DFT results

a-Al2O3 with an OH site density of 7.2 sites/nm², reaction C8H17S* → C8H16 + SH* at a full inhibitor layer of 1-octanethiol (bound by OctSH + OH* → C8H17S* + H2O; 4.5 per nm²), 1.11 nm² surface unit cell by r²SCAN+rVV10 (remark: one patch of a glass that a learned potential made; the slab has a lower form) => Bader charge of the reacting S atom at the transition state -1.41 e, Bader charge of the reacting H atom at the transition state 0.23 e
Ir (Fm-3m), under a constant hydrostatic pressure of 8 GPa, in tension along [100], other stresses relaxed, stress and strain counted from the hydrostatic state by r2SCAN => stiffness of the softest long-wavelength acoustic wave (at 7.5% tensile strain) 160.1 GPa, stiffness of the softest long-wavelength acoustic wave (at 10% tensile strain) 141.7 GPa
a-InGaZnO4 cooled at a rate of 3 × 10¹² K/s, O atom (bonded to 1 In, 1 Ga and 2 Zn; 2.77 Å from the defect) at an O vacancy (charge +2; the missing O was bonded to 3 In and 1 Zn; nearest metals In at 2.2 Å, In at 2.3 Å, In at 2.6 Å, Zn at 2.7 Å and Ga at 3.1 Å) by LAK on r²SCAN geometries (remark: such values missed their lab check; a learned potential made the glass) => quadrupole coupling C_Q of ¹⁷O 2.16 MHz
RuAl (Pm-3m), free-standing 0.75 nm thick (100) film, 5 atomic layers, both faces Al-terminated, with 5.6 H atoms/nm² adsorbed in an ordered layer on the top face by PBEsol on rescaled r²SCAN geometries (remark: this method missed its lab check on elements' work functions) => work function (mean of the top and bottom faces) 4.26 eV